DFT results

formula & symmetry & system & functional & remark & result \\
\hline
YMnFeSi2 & I-4m2 & - & PBEsol & - & N(E) within ~0.4 eV of E$_F$ 0.641 states/eV per atom; spin polarization near E$_F$ -28.77 %; maximum local spin moment 2.066 Bohr magnetons \\
triclinic NiO$_2$F$_2$ & P$\bar{1}$ & - & r2SCAN+rVV10 & - & lowest optical phonon frequency at Γ (imaginary shown as negative) 162.4 cm⁻¹ \\
Sr2TiGeO6 & Fm-3m & - & PBEsol & doubtful & CBM effective mass 1.46 m₀ \\
hexagonal BaMgCO$_3$F$_2$ & P6$_3$/m & - & r²SCAN & - & volume per atom 12.5 Å^3/atom \\
orthorhombic TaNbB$_4$ & Pmmm & 1:1 superlattice & r²SCAN & - & average distance d$_{avg}$ from Nb to the 12 nearest atoms 2.440 angstrom \\
tetragonal Mg$_2$LaNbO$_6$ & I4/m & - & WC & doubtful & reciprocal of the direction-averaged inverse hole effective mass 1.342 m₀ \\
TaPdIn & Cmcm & - & MACE-MPA-0 (machine-learned potential) & - & incompressibility 135 GPa \\
monoclinic In$_3$AlSb$_4$ & Pm & - & PBEsol & - & volume per atom 33.1 Å^3/atom \\
VCo3Al2 & P4/mmm & -2.4% uniaxial strain along [001] & PBEsol & without LO-TO splitting & ω$_{max}$(Γ) 386 cm⁻¹ \\
rhombohedral MgZnO$_2$ & R3m & (0001)-plane biaxial strain: +1% & PBEsol & doubtful & reciprocal of the direction-averaged inverse hole effective mass 0.684 m₀ \\
LuPt & Cmcm & - & PBEsol & - & room-temperature resistivity 14.6 μΩ-cm \\
orthorhombic Hg$_2$ZnSeTe$_2$ & Imm2 & P = 3 GPa & HSE06 & - & calculated band gap 0.52 eV \\
cubic perovskite BaMoO$_3$ & - & uniaxial strain ∥ [001]: +0.5% & r²SCAN & without LO-TO splitting & ω$_{max}$(Γ) 535 cm⁻¹ \\
orthorhombic LaMn$_2$Ge$_2$N & Cmmm & - & PBEsol & - & incompressibility 122 GPa \\
tetragonal Cs$_2$SnI$_3$Br & I4mm & - & AM05 & - & calculated min. direct gap 0.975 eV \\
Rb2K2SeS & Pmn21 & - & r2SCAN+D3(BJ)-ATM & - & calculated band gap 2.76 eV \\
orthorhombic CdHg$_3$STe$_3$ & Amm2 & - & Stillinger-Weber (force field) & - & volume per atom 31.3 Å^3/atom \\
cubic ZrNbAl$_4$ & F$\bar{4}$3m & - & SCAN & - & E$_{form}$ -0.45 eV per atom \\
orthorhombic Sr$_2$IrPtCN & F222 & - & r2SCAN+SOC & - & E$_{form}$ -0.57 eV per atom \\
trigonal Ti$_3$TeSe$_5$ & P31m & - & r²SCAN & - & N(E) within ~0.2 eV of E$_F$ 0.283 states/eV per atom \\
CuHg2GaS4 & I-4 & - & PET-OMat-S (machine-learned potential) & - & volume per atom 22.7 Å^3/atom \\
W10AgAu & C2/m & on the lattice of Ta10AgAu & PBEsol & - & lowest optical phonon frequency at Γ (imaginary shown as negative) 32.05 cm⁻¹ \\
trigonal La$_3$Te$_2$S & P$\bar{3}$m1 & - & PET-OMat-S (machine-learned potential) & - & elastic stiffness c44 48.89 GPa; Poisson's ratio (Voigt–Reuss–Hill average) 0.305; polycrystalline longitudinal sound velocity 3.879 km/s; polycrystalline shear wave velocity 2.055 km/s; Debye temperature from elastic wave velocities 217.7 K \\
orthorhombic Al$_2$Ga$_2$AsSb$_3$ & Pmm2 & - & PBEsol & - & G$_{VRH}$ 32.19 GPa; E$_{Hill}$ 81.12 GPa; Γ-point frequency of the computational cell's topmost phonon branch 332.8 cm⁻¹; formation energy referenced to the Pmm2 phases of Ga$_4$AsSb$_3$ and Al$_4$AsSb$_3$ 4.602 meV atom⁻¹; Poisson's ratio (Voigt–Reuss–Hill average) 0.260; empirical-model Hv 4.861 GPa \\
trigonal AuSnAs & P3m1 & - & LDA & - & volume per atom 20.9 Å^3/atom \\
orthorhombic GdScO$_3$ & Pnma & - & TASK & - & maximum local spin moment 6.751 Bohr magnetons \\
InAl3N3As & Pm & - & rMS-RPBEl & - & volume per atom 14.4 Å^3/atom \\
tetragonal Zr$_2$N & I4$_1$/amd & (001)-plane biaxial strain: +4.5% & HSE06 & - & calculated band gap 0.00 eV \\
tetragonal MoRuHg & I4mm & in the MoRuAu lattice & r²SCAN & - & avg. NN distance r$_{NN}$ 2.666 angstrom; mean Hg-site bond distance (CN = 10) 2.807 angstrom \\
Ga4TeS3H4 & P1 & - & rMS-RPBEl & doubtful: it includes the strain energy of another functional's geometry & E$_{form}$ -0.31 eV per atom \\
LiZn2GaAl & I-4m2 & - & r2SCAN+SOC & - & calculated band gap 0.00 eV \\
orthorhombic HfTaNbC$_2$ & Imm2 & (001)-plane biaxial strain: +2% & MS-PBEl & - & calculated band gap 0.00 eV \\